Simulation summary

We ran PBE on a (001)-oriented surface of monoclinic ordered Hf0.5Ti0.5O2 (P2/c, #13) (10.2 Å film) and found that its calculated minimum direct band gap is 2.254 eV.